We ran r²SCAN+U on a (100)-oriented MnRh2O4 surface [Fd-3m, #227] (terminated by a half layer of Mn over 2 O) and found that its filled surface states above valence top is 0.25 eV, its empty surface states below conduction bottom is 0.40 eV and its tensile surface stress averaged over directions is 2.0 N/m.

We ran r2SCAN meta-GGA on the (010) surface of BiHP4O12 [P-1] (ending in H (out of HO) over O, O, P, O (out of HO) and PO) and found that its filled surface states above valence top is 0.26 eV, its empty surface states below conduction bottom is 0.59 eV and its tensile surface stress averaged over directions is 0.7 N/m.

We ran r2SCAN meta-GGA on the (210) surface of CsBiNb2O7 [Pmc21] (ending in O over O, O, Nb and CsBiO) and found that its filled surface states above valence top is 0.36 eV and its tensile surface stress averaged over directions is 0.0 N/m.

We ran r2SCAN meta-GGA on the (011) surface of LaP7 [P21/c] (ending in half a plane of P over 2 P and LaP2) and found that its filled surface states above valence top is 0.62 eV, its empty surface states below conduction bottom is 0.22 eV and its tensile surface stress averaged over directions is 1.0 N/m.

We ran r²SCAN+U on a (011)-oriented Pb2CrF7 surface [P2_1/c, #14] (terminated by F over F, F, Cr, F, Pb and F) and found that its filled surface states above valence top is 0.71 eV and its tensile surface stress averaged over directions is -0.1 N/m.

When a (10-11)-oriented Sr3(BO3)2 surface [R-3c, #167] (terminated by O over SrBO) is calculated with r2SCAN meta-GGA, the filled surface states above valence top is 0.10 eV, the empty surface states below conduction bottom is 1.84 eV and the tensile surface stress averaged over directions is -0.4 N/m.

We ran r2SCAN meta-GGA on a (10-10)-oriented ScAl2F9 surface [P-3m1, #164] (terminated by a half layer of F over AlF, 2 F and ScF) and found that its filled surface states above valence top is 0.62 eV and its tensile surface stress averaged over directions is 0.0 N/m.

When a (001)-oriented Sr2GeO4 surface [Fddd, #70] (terminated by 2 O over Sr2Ge) is calculated with r2SCAN meta-GGA, the filled surface states above valence top is 0.35 eV and the tensile surface stress averaged over directions is 0.5 N/m.